First-principles data

bare Co(0001), S atom (in F4S; bonded to 4 F) of reacted SF6 (split into F4S (on Co) and 2 × F (on Co)), coverage 1.19 per nm² by RPBE ΔSCF on r²SCAN+rVV10 geometries (remark: not checked against measurements; other products may be lower) → core-level S 2p3/2 binding-energy shift (relative to S bonded to 6 F in gaseous SF6, after adding the adsorbate-free surface's work function) -6.82 eV
alpha-quartz SiO2, O_i–O_i complex, in the q = -2 charge state by r²SCAN (remark: such values missed their lab check) → initial-state O 1s binding-energy shift from the perfect crystal (one atom 1.1 Å from the defect's centre) -2.46 eV, initial-state O 1s binding-energy shift from the perfect crystal (one atom 1.3 Å from the defect's centre) -2.11 eV, initial-state O 1s binding-energy shift from the perfect crystal (one atom 1.4 Å from the defect's centre) -2.62 eV, initial-state O 1s binding-energy shift from the perfect crystal (one atom 2.5 Å from the defect's centre) -2.50 eV, initial-state O 1s binding-energy shift from the perfect crystal (one atom 2.6 Å from the defect's centre) -1.56 eV, initial-state O 1s binding-energy shift from the perfect crystal (one atom 2.7 Å from the defect's centre) -2.27 eV
InGaZnO4:Si (R3m) at a doping concentration of 7.7×10²⁰ cm⁻³ (6.25% of In replaced), Ga and Zn on separate crystal planes, periodically arranged neutral dopants, cell fixed to the undoped r2SCAN one, spin-orbit interaction omitted by TASK on r²SCAN geometries (remark: the same calculation in HSE06 missed its lab check) → rise of the absorption edge (undoped host with as many electrons in rigid bands) 0.922 eV, optical effective mass (undoped host with as many electrons in rigid bands) 0.402 m_e, unscreened plasma energy (undoped host with as many electrons in rigid bands) 1.62 eV
a-In–Ga–Zn–O with cation ratio In:Ga:Zn = 1:2:1, Ga atom (bonded to 5 O; to 4 O without the defect; 3.62 Å from the defect) at an O vacancy (charge +2; the missing O was bonded to 3 Ga; nearest metals Ga at 2.5 Å, Ga at 2.6 Å, Ga at 2.8 Å, Zn at 3.5 Å and Ga at 3.6 Å) by LAK on r²SCAN geometries (remark: such values missed their lab check; a learned potential made the glass; includes a lasting rearrangement of the glass) → quadrupole coupling C_Q of ⁷¹Ga -15.1 MHz
freestanding HfO2 membrane with (011) faces and 4 cation layers, derived from the polar oIII polymorph (Pca2_1), bulk polarization along c, pristine surfaces by r²SCAN+rVV10 (remark: this method missed its lab check; it may have no barrier to the lower form; only metastable) → change from the bulk in the spacing between cation layers 1 and 2 (counted from the polarization's positive face) -7.8 %, change from the bulk in the spacing between cation layers 2 and 3 (counted from the polarization's positive face) 9.1 %, change from the bulk in the spacing between cation layers 3 and 4 (counted from the polarization's positive face) -15.2 %
reaction AlCpCl* → Al(Cp)* + Cl* on Al-terminated θ-CuAl2(001) by harmonic transition-state theory on RPBE//rev-vdW-DF2 → log10 of the forward rate constant in s⁻¹ (200 °C) 1.8, log10 of the forward rate constant in s⁻¹ (300 °C) 3.4, log10 of the forward rate constant in s⁻¹ (400 °C) 4.5, log10 of the backward rate constant in s⁻¹ (300 °C, per site at unit coverages) 2.8
pyridine adsorbed on β-Si3N4(0001) with 6.0 NH2 and 6.0 NH per nm², non-dissociative adsorption, θ = 0.67 nm⁻² by RPA+rSE@PBEsol//r²SCAN+rVV10 (remark: not checked against measurements) → adsorption energy (negative if bound) -0.38 eV
an isolated pair of neutral F and Fe atoms, lowest electronic state found, spin-unrestricted by scalar-relativistic r²SCAN (remark: spin-contaminated, so the true ground state's may differ) → net number of unpaired spins (1.5 Å apart) 3